We ran r²SCAN on orthorhombic Al$_{8}$Ir$_{3}$TiTh$_{2}$ [Cmcm, no. 63] and found that its density is 8.86 g/cm³, its energy above competing phases is 62 meV/atom, its cohesive energy is 5.58 eV/atom and its states at Fermi level is 0.11 per eV per atom. We ran r²SCAN on triclinic VMoO$_{6}$H [P1, no. 1] and found that its density is 3.75 g/cm³ and its cohesive energy is 5.31 eV/atom. We ran r2SCAN+rVV10 on tetragonal OsLiB [P4/nmm, no. 129] and found that its density is 8.88 g/cm³, its energy above competing phases is 98 meV/atom, its cohesive energy is 5.61 eV/atom and its states at Fermi level is 0.39 per eV per atom. We ran PBEsol on InWO3 [Pm-3m] and found that its density is 9.26 g/cm³ and its states at Fermi level is 0.22 per eV per atom. We ran r2SCAN+rVV10 on rhombohedral BiTlTe$_{2}$ [R$\bar{3}$m, no. 166] and found that its density is 8.00 g/cm³, its energy above competing phases is -34 meV/atom and its cohesive energy is 2.82 eV/atom. Experiment gives BiTlTe2 (R-3m) a density of 8.06 g/cm³. We ran PBEsol on BaCaPd [I4mm] and found that its density is 4.96 g/cm³ and its states at Fermi level is 0.31 per eV per atom. When monoclinic CaCO$_{3}$ [P2$_{1}$, no. 4] is calculated with r²SCAN, the density is 2.80 g/cm³, the energy above competing phases is 15 meV/atom and the cohesive energy is 6.06 eV/atom. Experimentally, CaCO3 (R-3c) has a cohesive energy of 2850 kJ/mol (standard enthalpy of atomization). Experimentally, CaCO3 (calcite, R-3c) has a density of 2.72 g/cm³. We ran r²SCAN on tetragonal BeCuPtPd [P4/nmm, no. 129] and found that its density is 12.66 g/cm³, its energy above competing phases is -1 meV/atom, its cohesive energy is 4.83 eV/atom and its states at Fermi level is 0.27 per eV per atom. We ran r²SCAN on hexagonal PtYP [P$\bar{6}$m2, no. 187] and found that its density is 9.16 g/cm³, its energy above competing phases is -70 meV/atom, its cohesive energy is 5.91 eV/atom and its states at Fermi level is 0.36 per eV per atom. When perovskite CeSrO$_{3}$ is calculated with r²SCAN, the density is 5.74 g/cm³, the energy above competing phases is 21 meV/atom and the cohesive energy is 6.29 eV/atom. Experiment gives it a density of 5.81 g/cm³ (orthorhombic perovskite, 298 K, theoretical density from lattice parameters, X-ray diffraction). We ran r²SCAN on tetragonal Ga$_{2}$Zn$_{2}$La [I4/mmm, no. 139] and found that its density is 6.96 g/cm³, its energy above competing phases is 38 meV/atom, its cohesive energy is 3.06 eV/atom and its states at Fermi level is 0.32 per eV per atom. We ran r2SCAN+rVV10 on tetragonal LaCs$_{3}$I$_{4}$Br$_{2}$ [P$\bar{4}$, no. 81] and found that its density is 4.42 g/cm³ and its cohesive energy is 3.44 eV/atom. When rhombohedral AgRb$_{3}$Cs$_{2}$Sb$_{2}$ [R$\bar{3}$m, no. 166] is calculated with r2SCAN+rVV10, the density is 4.34 g/cm³, the energy above competing phases is 5 meV/atom and the cohesive energy is 2.13 eV/atom. When orthorhombic La$_{2}$NCl$_{3}$ [Ibam, no. 72] is calculated with r²SCAN, the density is 4.46 g/cm³, the energy above competing phases is -76 meV/atom and the cohesive energy is 5.31 eV/atom. We ran r²SCAN on orthorhombic Li$_{2}$C$_{2}$ [Immm, no. 71] and found that its density is 1.35 g/cm³, its energy above competing phases is 11 meV/atom and its cohesive energy is 4.67 eV/atom. When it is measured, the density is 1.3 g/cm³ (orthorhombic). When hexagonal InTi$_{7}$H$_{2}$ [P$\bar{6}$m2, no. 187] is calculated with PBEsol, the density is 5.37 g/cm³ and the states at Fermi level is 1.15 per eV per atom. When tetragonal In$_{2}$ZnTe$_{4}$ [I$\bar{4}$2m, no. 121] is calculated with r²SCAN, the density is 5.54 g/cm³, the energy above competing phases is -21 meV/atom and the cohesive energy is 2.70 eV/atom. In the lab, In2ZnTe4 (defect chalcopyrite, I-4) shows a density of 5.83 g/cm³. When monoclinic Na$_{3}$BP$_{2}$ [P2$_{1}$/c, no. 14] is calculated with r2SCAN+rVV10, the density is 1.76 g/cm³, the energy above competing phases is 22 meV/atom and the cohesive energy is 3.26 eV/atom. Measurements on it find a density of 1.696 g/cm³ (monoclinic, single crystal, X-ray density). We ran r2SCAN+rVV10 on orthorhombic Ag$_{2}$BaGeS$_{4}$ [I222, no. 23] and found that its density is 4.93 g/cm³, its energy above competing phases is -33 meV/atom and its cohesive energy is 4.05 eV/atom. Experimentally, Ag2BaGeS4 (tetragonal, I-42m) has a density of 4.898 g/cm³ (calculated from X-ray cell). When tetragonal MoSiP [P4/nmm, no. 129] is calculated with r²SCAN, the density is 6.02 g/cm³, the cohesive energy is 4.87 eV/atom and the states at Fermi level is 0.517 per eV per atom. When monoclinic NaCsPO$_{3}$F [P2$_{1}$/m, no. 11] is calculated with r²SCAN, the density is 3.49 g/cm³, the energy above competing phases is 22 meV/atom and the cohesive energy is 4.65 eV/atom. We ran r²SCAN on L12 Pt$_{3}$Ge and found that its density is 17.95 g/cm³, its energy above competing phases is 110 meV/atom, its cohesive energy is 5.42 eV/atom and its states at Fermi level is 0.35 per eV per atom. When Hf2N2Se [P63/mmc] is calculated with r2SCAN+rVV10, the density is 10.41 g/cm³, the energy above competing phases is -125 meV/atom and the cohesive energy is 7.08 eV/atom. We ran r2SCAN+rVV10 on Ba2ZnCl6 [P-62m] and found that its density is 3.60 g/cm³, its energy above competing phases is 121 meV/atom and its cohesive energy is 3.93 eV/atom. When tetragonal ZnSrBr$_{4}$ [I4$_{1}$/a, no. 88] is calculated with r2SCAN+rVV10, the density is 4.43 g/cm³, the energy above competing phases is 13 meV/atom and the cohesive energy is 3.30 eV/atom. When ScS [P63/mmc] is calculated with r2SCAN+rVV10, the density is 3.63 g/cm³, the cohesive energy is 5.79 eV/atom and the states at Fermi level is 0.38 per eV per atom. In the lab, ScS (NaCl type, Fm-3m) shows a density of 3.66 g/cm³ (298 K). We ran r²SCAN on RbCu2Si [R-3m] and found that its density is 4.37 g/cm³, its energy above competing phases is 21 meV/atom, its cohesive energy is 3.36 eV/atom and its states at Fermi level is 0.42 per eV per atom. When monoclinic CoFeP$_{5}$S [C2/m, no. 12] is calculated with r²SCAN, the density is 4.38 g/cm³, the energy above competing phases is 35 meV/atom and the cohesive energy is 4.09 eV/atom. We ran r2SCAN+rVV10 on orthorhombic SnCsBr$_{3}$ [Imma, no. 74] and found that its density is 4.28 g/cm³ and its cohesive energy is 3.09 eV/atom. We ran r²SCAN on SrSnAs [P4/nmm] and found that its density is 5.14 g/cm³, its energy above competing phases is -4 meV/atom, its cohesive energy is 3.53 eV/atom and its states at Fermi level is 0.29 per eV per atom. We ran r²SCAN on tetragonal Al$_{5}$Sc$_{4}$La$_{2}$ [I4/mmm, no. 139] and found that its density is 3.96 g/cm³, its energy above competing phases is 46 meV/atom, its cohesive energy is 4.21 eV/atom and its states at Fermi level is 0.55 per eV per atom. We ran r²SCAN on monoclinic Zn$_{3}$Li$_{4}$O$_{5}$ [C2, no. 5] and found that its density is 4.20 g/cm³, its energy above competing phases is 38 meV/atom and its cohesive energy is 3.86 eV/atom.